Computed values

* 3C-carborundum, cobalt substitutional on silicon, 3C polytype, charge -2, spin 3/2, about Td symmetry, nucleus: Co with 4 C at 2.02 Å, part of the defect and with the most spin: PBEsol on HSE06 geometries (remark: not checked against measurements) quadrupole coupling eQVzz/h of ⁵⁹Co 0.00 MHz